Simulation summary

| Compound | Space group | Case | Theory | Remark | Result | experiment |
|---|---|---|---|---|---|---|
| Ga12SbTe8Se3 | P3 | far pair | r2SCAN+D3(BJ) | doubtful | total spin magnetic moment of the cell 0.250 μ_B; maximum local spin moment 0.025 μ_B; defect–defect interaction energy (negative if attractive) 0.035 eV | - |
| zinc-blende gallium monophosphide | - | (110)-oriented surface, d_slab = 9.6 Å | GGA-PBE | - | theoretical minimum direct energy gap 1.671 eV | bulk GaP (sphalerite, F-43m): smallest direct gap = 2.9 eV |